Computed values

Crystal	Space group	Case	Functional	Result
Sr$_{2}$Ir$_{4}$SnSb$_{3}$	#21	cadmium-on-antimony substitution (5-fold site), site fraction 1/9	HISS	density of states N(E) averaged over approximately E$_{F}$ ± 0.4 eV 0.360 states/eV per atom
Nb$_{6}$Mo$_{5}$Al	#12	zirconium-on-niobium substitution (next to 2 Al, 6 Mo and 6 Nb), site fraction 1/12	HSE	density of states N(E) averaged over approximately E$_{F}$ ± 0.4 eV 0.535 states/eV per atom
SrLaCuSe$_{3}$	#11	-	r²SCAN	effective mass of electrons 0.54 m_0
Ag$_{4}$CuIn	#123	-	GGA-PBEsol	lowest optical phonon frequency at Γ (imaginary shown as negative) 57.38 1/cm
(10$\bar{1}$0) Mg$_{3}$Y$_{4}$Bi surface	#166	7.7 Å thick	r²SCAN+SOC	vacuum work function 3.24 eV
Sn$_{3}$Ge$_{3}$Si	#8	-	HSE	E$_{form}$ 0.07 eV per atom
Ca$_{4}$Bi$_{6}$O$_{13}$	#6	-	HSE	a 7.240 Å; lattice constant b 17.54 Å; c 5.932 Å
MgYPd2	P4/mmm	Pb substituting for Mg, 1 in 8	r²SCAN	a 3.408 Å; c 6.535 Å; ⟨d$_{NN}$⟩ (dopant site, 8-fold coordination) 2.894 Å; volume change per atom 1.391 %